Task: estimate the PET-OMAD-S (machine-learned potential) result for Au8Ga2Sb in C2/m.
Answer: lowest q = 0 optical phonon frequency ν_opt (minus sign if imaginary) 23.77 cm⁻¹

Task: estimate the PBEsol result for CaLa2O2 in I4/mmm.
Answer: lowest q = 0 optical phonon frequency ν_opt (minus sign if imaginary) 65.19 cm⁻¹

Task: estimate the PBEsol result for Cu7Pt5 in C2/m.
Answer: lowest q = 0 optical phonon frequency ν_opt (minus sign if imaginary) 74.51 cm⁻¹

Q: What does PBEsol give for Rh6Ti5V in Immm?
A: The lowest q = 0 optical phonon frequency ν_opt (minus sign if imaginary) is 68.53 cm⁻¹.

Q: What does SevenNet-l3i5 (machine-learned potential) give for AlCaZn in Imm2?
A: The lowest q = 0 optical phonon frequency ν_opt (minus sign if imaginary) is 76.20 cm⁻¹.

Q: What does PET-MAD-S 1.6 (machine-learned potential) give for Ir8W in I4/mmm?
A: The lowest q = 0 optical phonon frequency ν_opt (minus sign if imaginary) is 86.04 cm⁻¹.

Task: estimate the r²SCAN result for CoNi3Sc4 in P4/mmm (remark: doubtful).
Answer: lowest q = 0 optical phonon frequency ν_opt (minus sign if imaginary) 80.17 cm⁻¹

Q: What does PBEsol give for Hf3N in P6_322?
A: The lowest q = 0 optical phonon frequency ν_opt (minus sign if imaginary) is 83.06 cm⁻¹.

Q: What does PBEsol give for GaMgPd2Sr in I-4m2?
A: The lowest q = 0 optical phonon frequency ν_opt (minus sign if imaginary) is 97.66 cm⁻¹.

Q: What does PBEsol give for Al3Ti2Zn in Cmmm?
A: The lowest q = 0 optical phonon frequency ν_opt (minus sign if imaginary) is 150.5 cm⁻¹.

Task: estimate the rVV10 result for Se4TeZr in C2/m.
Answer: lowest q = 0 optical phonon frequency ν_opt (minus sign if imaginary) 28.84 cm⁻¹

Task: estimate the PET-MAD-S 1.6 (machine-learned potential) result for As3GaIn4P2 in C2.
Answer: lowest q = 0 optical phonon frequency ν_opt (minus sign if imaginary) 69.08 cm⁻¹